Simulation summary

Crystal & Case & Functional & Remark & Result \\
\hline
amorphous-phase InGaZnO₄ & reaction In-O + H2O → In-OH + H-O of one molecule with one In-O bond, at one 2.27 Å bond picked as typical, with the attacked In bonded to 6 O, and the leaving O to 2 Ga, 1 Zn and 1 In at angles of 95°, 96° and 96° to the bond & r2SCAN+rVV10 & this method missed its lab check on reaction energies; a learned potential made the glass; other bonds change too; the search is unsure in glasses with a metal; the attacked bond doesn't fully break & reaction energy (from the free gas and the empty glass, negative if favourable) 0.59 eV \\
atomic oxygen overlayer on the molybdenum/nitrogen-terminated (001) facet of beta-phase Mo₂N & 1.08 nm² cell & r2SCAN+rVV10//rev-vdW-DF2 & not checked against measurements & mean formation energy per adsorbate (14.8 per nm², against O2(g)) -2.89 eV; mean formation energy per adsorbate (16.7 per nm², against O2(g)) -2.82 eV \\